Calculated properties

According to DFT-r2SCAN, a (001)-oriented tetragonal Pd₅Pt₄Bi surface (I4/mmm, No. 139) has a surface energy of 1.25 J/m2. According to DFT-r2SCAN, the (201) surface of Ba3Sr9Bi4I6Br6 (P4/mmm) has a surface energy of 0.29 J/m2. At the DFT-r2SCAN level, a (001)-oriented orthorhombic BiAsO₃ surface (P2₁2₁2₁, No. 19) shows a surface energy of 0.37 J/m2. At the DFT-r2SCAN level, a (210)-oriented orthorhombic Sr₂VSbO₆ surface (Pna2₁, No. 33) shows a surface energy of 0.59 J/m2. At the r²SCAN+rVV10 level, the (331) surface of MnTe (F-43m) (remark: may be polar) shows a surface energy of 0.58 J/m2. According to DFT-r2SCAN, a (110)-oriented tetragonal WPd₈ surface (I4/mmm, No. 139) has a surface energy of 1.59 J/m2. According to r²SCAN+rVV10, a (013)-oriented orthorhombic ZnGaSnSb₃ surface (Imm2, No. 44) has a surface energy of 0.62 J/m2. At the DFT-r2SCAN level, the (201) surface of RhSe2 (Pnma) shows a surface energy of 0.63 J/m2.